DFT results

Interstitial F in Si2CN4 in Aea2 was studied in DD-RSH-CAM (remark: a lower state may be missing; this method missed its lab check), where its lowest stable charge state equals -1 e.
Sn on As's site in In3AlAs4 in P-43m (an ordered alloy) was studied in HSE (remark: not checked against measurements), where its lowest stable charge state equals -1 e.
Substitutional Ti on the Hf site (TiHf) in ferroelectric orthorhombic hafnia was studied in HSE (remark: this method missed its lab check), where its lowest stable charge state equals -2 e.
The As interstitial (As_i) in C-type scandia was studied in HSE (remark: a lower state may be missing; the guest may have taken a host atom's site; a further charge may be stable; this method missed its lab check), where its lowest stable charge state equals -3 e.
Substitutional Mn on the Ga site (MnGa) in corundum-type gallium(III) oxide was studied in HSE (remark: this method missed its lab check), where its lowest stable charge state equals -1 e.
Within DD-RSH-CAM, substitutional Ta on the Al site (TaAl) in AlSb (aluminum antimonide) (remark: a charge may not be stable; a further charge may be stable) is found to have a lowest stable charge state of -2 e.
Substitutional Ir on the Si site (IrSi) in α-silicon nitride (6c site, 4-fold coordinated by nitrogen, average site–N distance 1.74 Å) was studied in r²SCAN with HSE06 band edges (remark: a further charge may be stable), where its lowest stable charge state equals -5 e.
Ge on Se's site in γ-InSe in R3m (on the 3a site with 3 In neighbours at a mean 2.65 Å) was studied in r²SCAN+rVV10 with HSE06 band edges (remark: a further charge may be stable; a charge may not be stable), where its lowest stable charge state equals -2 e.
Substitutional Bi on the Si site (BiSi) in sinoite (disilicon dinitride oxide) was studied in DD-RSH-CAM (remark: a charge may not be stable; the carriers may be the host's own; a further charge may be stable; this method missed its lab check), where its lowest stable charge state equals -5 e.
Within HSE, the Ru interstitial (Ru_i) in hawleyite (cadmium sulphide) (remark: a lower state may be missing; a further charge may be stable; this method missed its lab check) is found to have a lowest stable charge state of 0.00 e.
Substitutional Ge on the P site (GeP) in InP (indium(III) phosphide) was studied in DD-RSH-CAM (remark: this method missed its lab check), where its lowest stable charge state equals -1 e.
Within DD-RSH-CAM, substitutional Bi on the In site (BiIn) in ordered In0.125Al0.875N in Cm, monoclinic (ordered phase of the alloy) (remark: a charge may not be stable) is found to have a lowest stable charge state of -1 e.